Computed values

Task: estimate the r²SCAN result for Cu7Au3Al4 (C2/m).
Answer: total DOS at the Fermi energy calculated with SOC 0.29 per eV per atom

Task: estimate the r²SCAN result for triclinic Pd4Au2Al (P1, triclinic).
Answer: total DOS at the Fermi energy calculated with SOC 0.35 per eV per atom

Q: What does r²SCAN give for cubic UCu4Au (F-43m, cubic)?
A: The total DOS at the Fermi energy calculated with SOC is 0.66 per eV per atom.

Q: What does r²SCAN give for CaMnIrSi2 (I-4m2)?
A: The total DOS at the Fermi energy calculated with SOC is 0.28 per eV per atom and the cohesive energy per atom with spin-orbit coupling (SOC) is 4.96 eV atom⁻¹.